{"compound": "Pd2P4S5O7", "space_group": "P1", "method": "DFT (PBEsol)", "remark": "doubtful: the cell and its end members may not have kept one structure", "enthalpy of mixing ΔH_mix from the Pmna end members PdP2O6 and PdP2S6 [meV/atom]": -4.719}